According to CCSD(T)//ωB97X-D3(BJ), the unimolecular gas-phase decomposition of C3H6 to C2H3 + CH3 (parent molecule: propene) (remark: not checked against measurements) has a bond dissociation energy at 0 K of 4.27 eV.
According to B2GP-PLYP-D3(BJ)//ωB97X-D3(BJ), the gas-phase dissociation dmap → (CH3)2NCH2CHO + CH3 (parent molecule: 1-dimethylamino-2-propoxyl radical) (remark: not checked against measurements) has a bond dissociation energy at 0 K of 0.26 eV.
At the PBE0-D3(BJ)//ωB97X-D3(BJ) level, vapor-phase Ga(OAc) splitting into one gallium atom and OAc (remark: not checked against measurements) shows a bond dissociation energy at 0 K of 4.52 eV.
According to r2SCAN-D4//ωB97X-D3(BJ), the gas-phase bond fission of OsH2 yielding OsH + H (remark: not checked against measurements) has a bond dissociation energy at 0 K of 3.02 eV.
According to r2SCAN-D4//ωB97X-D3(BJ), the gas-phase dissociation SiCl(OMe) → Si(OMe) + Cl (remark: not checked against measurements) has a bond dissociation energy at 0 K of 4.63 eV.
At the ωB97M-V//ωB97X-D3(BJ) level, the gas-phase dissociation Ta(NtBu)(NEt2) → Ta(NtBu) + NEt2 (remark: not checked against measurements) shows a bond dissociation energy at 0 K of 3.67 eV.
According to ωB97M-V//ωB97X-D3(BJ), the gas-phase dissociation Si(CH2tBu)F3 → Si(CH2tBu)F2 + F (remark: not checked against measurements) has a bond dissociation energy at 0 K of 7.05 eV.
According to r2SCAN-D4//ωB97X-D3(BJ), the gas-phase bond fission of MoCl3 yielding MoCl2 + Cl (remark: not checked against measurements) has a bond dissociation energy at 0 K of 4.05 eV.
At the PBE0-D3(BJ)//ωB97X-D3(BJ) level, the gas-phase dissociation Cu(OtBu) → Cu + OtBu (remark: not checked against measurements) shows a bond dissociation energy at 0 K of 2.42 eV.
At the PBE0-D3(BJ)//ωB97X-D3(BJ) level, the gas-phase dissociation SiH3(OtBu) → SiH2(OtBu) + H (remark: not checked against measurements) shows a bond dissociation energy at 0 K of 3.69 eV.
According to r2SCAN-D4//ωB97X-D3(BJ), the gas-phase dissociation PHMe2 → PMe2 + H (remark: not checked against measurements) has a bond dissociation energy at 0 K of 3.22 eV.
At the ωB97M-V//ωB97X-D3(BJ) level, the gas-phase bond fission of CuF(NH2) yielding Cu(NH2) + F (remark: not checked against measurements; the double hybrid and the other functionals disagree) shows a bond dissociation energy at 0 K of 4.22 eV.
According to B2GP-PLYP-D3(BJ)//ωB97X-D3(BJ), the gas-phase bond fission of TeOCl2 yielding TeOCl + Cl (remark: not checked against measurements) has a bond dissociation energy at 0 K of 2.62 eV.
According to r2SCAN-D4//ωB97X-D3(BJ), the gas-phase dissociation FeCpCl(CO)2 → FeCl(CO)2 + Cp (remark: not checked against measurements; a ground state's spin is unsure) has a bond dissociation energy at 0 K of 3.07 eV.
According to B2GP-PLYP-D3(BJ)//ωB97X-D3(BJ), the gas-phase dissociation GaF3(thf) → GaF3 + THF (thf: tetrahydrofuran) (remark: not checked against measurements) has a bond dissociation energy at 0 K of 1.50 eV.
At the B2GP-PLYP-D3(BJ)//ωB97X-D3(BJ) level, the gas-phase bond fission of BHCl2 yielding BCl2 + H (remark: not checked against measurements) shows a bond dissociation energy at 0 K of 4.38 eV.